Simulation summary

tetragonal Ca₃Y in P4/nmm, neutral Y-site vacancy, 32-atom cell, Ca-rich by PBEsol → defect formation energy 2.1 eV
Ti5Te8 in C2/m, neutral Ti vacancy (8-fold site), 26-atom cell, Te-rich by PBEsol → defect formation energy -0.6 eV